First-principles data

Formula, Theory, Remark, Theoretical Tauc gap [eV], Index of refraction at 633 nm
"a-Si–Al–B–O–N (21.5 at.% Si, 8.4 at.% Al, 8.4 at.% B, 48 at.% O and 13.6 at.% N)", r²SCAN with HSE06's shift, a learned potential made the glass, 5.52, 1.593
amorphous Bi50Ta50 oxide, r²SCAN with HSE06's shift, a learned potential made the glass, 4.06, 2.242